Computed values

crystal	case	method	remark	result
V_Al near the interface of coherently strained Al0.25Ga0.75N on GaN(0001)	interface 2: N-polar GaN(000-1) in contact with Al0.25Ga0.75N, site 3.5 Å into Al0.25Ga0.75N with 4 N neighbours	r²SCAN	one site in one model; a metastable level in HSE06; the defect moves or rebonds away from this site; the same calculation in HSE06 missed its lab check	transition level above valence band of GaN (+3/+2) 0.31 eV
Si on Ga's site with added H near the interface of Al2SiO5 on GaN(0001)	3.5 Å into the GaN from its (0001) gallium-face interface with Al2SiO5 (interface 1)	r²SCAN	one site in one model; the passivant doesn't stay bonded at the defect; the same calculation in HSE06 missed its lab check	transition level above valence band of GaN (+2/0) 1.82 eV
Si on Ga's site with added H near the interface of Al2O3 on GaN(0001)	6.1 Å into the GaN from its (0001) gallium-face interface with Al2O3 (interface 1)	HSE	one site in one model; one charge is only metastable; the passivant doesn't stay bonded at the defect; this method missed its lab check	transition level above valence band of GaN (+2/+1) 3.46 eV
oxygen vacancy near the SiO2/GaN(1-100) interface	layer: amorphous SiO2, distance from interface 1: 1.5 Å, bonded atoms: 2 Si	HSE	one site in one model; the defect moves or rebonds away from this site; this method missed its lab check	transition level above valence band of GaN (+2/0) 2.64 eV; transition level below conduction band of GaN (+2/0) 0.58 eV; transition level above valence band of amorphous SiO2 (+2/0) 3.58 eV; transition level below conduction band of amorphous SiO2 (+2/0) 3.90 eV
N vacancy close to the Si3N4/GaN interface for the two polar orientations of GaN	depth 1.5 Å in a-Si3N4 from interface 1 with the Ga face (0001) of GaN	TASK	one site in one model; a metastable level in HSE06; the defect moves or rebonds away from this site; the same calculation in HSE06 missed its lab check	transition level above valence band of GaN (+1/0) 2.08 eV; transition level above valence band of GaN (0/-1) 1.32 eV
a Ga vacancy near the interface of pseudomorphic Al0.5Ga0.5N on GaN(0001)	4.2 Å into the GaN from interface 2, the N face, (000-1), of GaN against Al0.5Ga0.5N, at a site bonded to 4 N	TASK	one site in one model; the same calculation in HSE06 missed its lab check	transition level above valence band of GaN (0/-1) 0.87 eV; transition level above valence band of GaN (-1/-2) 1.31 eV; transition level above valence band of GaN (-2/-3) 1.75 eV
an O vacancy near the interface of HfO2 on GaN(0001)	1.5 Å into the amorphous HfO2 from interface 2, the N face, (000-1), of GaN against HfO2, at a site bonded to 3 Hf	TASK	one site in one model; the defect moves or rebonds away from this site; the same calculation in HSE06 missed its lab check	transition level above valence band of GaN (+1/0) 1.94 eV